DFT results

According to PBEsol, the (110) surface of MgRhPdZn (F-43m) (8.6 Å film) (remark: doubtful) has a D(E) averaged from about 0.2 eV below to about 0.2 eV above E_F of 0.340 states/eV per atom.

According to r2SCAN, a neutral hydrogen interstitial defect (H_i) in monoclinic Na2MnSnO4 (P2/m, No. 10) (32-atom cell) has a D(E) averaged from about 0.4 eV below to about 0.4 eV above E_F of 0.056 states/eV per atom, a spin polarization ratio near the Fermi energy of -3.70 %, a total magnetic moment per cell of 19.89 μ_B and a largest on-site spin moment of 4.363 μ_B.

At the r2SCAN+rVV10 level, a neutral tantalum-on-niobium antisite defect (TaNb) (6-fold site) in trigonal ordered Ta0.5Nb0.5N (P321, No. 150) (36-atom cell, from the pure elements) shows a defect formation energy of -0.05 eV.

According to r2SCAN, monoclinic CsTaI6 (C2/c, No. 15) has a computed largest energy gap near the Fermi level of 1.316 eV and a computed gap between the highest occupied and lowest unoccupied levels of 1.316 eV.

According to PBEsol, tetragonal Ta4FePt (P4/mcc, No. 124) has a C33 of 437.6 GPa, a C44 of 83.50 GPa, a Poisson's ratio ν_H in the Hill approximation of 0.350, a longitudinal wave velocity of the polycrystalline aggregate of 4.599 km s⁻¹, a shear sound speed (polycrystalline) of 2.210 km s⁻¹ and a θ_D from the mean sound velocity of 292.0 K.

According to r2SCAN, Ru substituting for Ti in Heusler TiCo2Al (Fm-3m) (1 in 8) has a ΔE_sub of 1.41 eV.

According to HSE03, hexagonal LiY3 (P6_3/mmc, No. 194) has a computed band-gap energy of 0.00 eV.

At the r2SCAN-L level, a palladium dopant on a niobium site (PdNb) in ferroelectric LiNbO3 (R3c, No. 161) (1 in 8) shows a computed largest energy gap near the Fermi level of 1.345 eV and a computed gap between the highest occupied and lowest unoccupied levels of 0.000 eV. As measured, undoped LiNbO3 (R3c) has an optical gap of 3.8 eV (single crystal, approximate, absorption edge at 330 nm).

At the r2SCAN level, a neutral scandium-on-lanthanum antisite defect (ScLa) in cubic MgLaScIn (F-43m, No. 216) (32-atom cell) shows an avg. 1NN radial relaxation around the defect (+ outward, − inward) of -0.166 Å and a largest host-atom relaxation distance of 0.204 Å.

According to r2SCAN, TiIrSi (P-6m2) has a volume of 14.3 Å3/atom.

At the r2SCAN level, the neutral francium self-interstitial (Fr_i) in cubic Fr2ScInCl6 (Fm-3m, No. 225) (30-atom cell) shows a largest host-atom relaxation distance of 0.969 Å.

According to PBEsol, a neutral Li interstitial in RbCrO3Cl (P21/c) (24-atom cell) has a total magnetic moment per cell of 1.001 μ_B and a largest on-site spin moment of 0.398 μ_B.